Simulation summary

formula; symmetry; theory; result
MgFe2O4; C2/m; r²SCAN+U; "m_e* (5° from [001]) 5.8 mₑ; electron effective mass at 5° from the normal to the bc plane 22 mₑ; m_e*[010] 43 mₑ"
C12H18O2S; P-1; r²SCAN+rVV10; "m_e* (8° from [001]) 3.3 mₑ; effective electron mass along a direction 6° from [010] 6.5 mₑ; electron effective mass at 7° from the normal to the bc plane 23 mₑ"
Lu2Co(SO4)2(TeO3)2; P-1; r²SCAN+U; "electron effective mass m_e* at 4° from a 5.0 mₑ; m_e* (11° from [111]) 47 mₑ"
KNa3Al4Ge4O16; P21; r2SCAN; "m_e*[010] 0.45 mₑ; conduction-band effective mass normal to that direction 0.46 mₑ"
CaNiVO(PO4)2; Pnma; r²SCAN+U; m_e*[010] 4.0 mₑ
SrHf4(PO4)6; R-3; r2SCAN; "ab-plane effective electron mass 9.4 mₑ; electron effective mass along [001] 9.8 mₑ"
PbH2F6; C2/c; r²SCAN+rVV10; "m_e* (24° from [001]) 0.64 mₑ; m_e*[010] 0.83 mₑ; m_e* (14° from [101]) 0.92 mₑ"
C30H24N4; P-1; r²SCAN+rVV10; electron effective mass m_e* along the a direction 1.4 mₑ
AgVO3; R-3; r2SCAN; "ab-plane effective electron mass 3.4 mₑ; electron effective mass along [001] 6.6 mₑ"
YTa7O19; P-6c2; r2SCAN; "ab-plane effective electron mass 6.4 mₑ; electron effective mass along [001] 1.5 mₑ"
C30H26Co3O16; P-1; r²SCAN+rVV10; "electron effective mass at 3° from the normal to the bc plane 12 mₑ; m_e* (11° from [011]) 19 mₑ; m_e* (2° from [01−1]) 36 mₑ"
HgBeSe2; Pna21; r2SCAN; "electron effective mass along [001] 0.14 mₑ; m_e*[010] 0.15 mₑ; electron effective mass m_e* along the a direction 0.21 mₑ"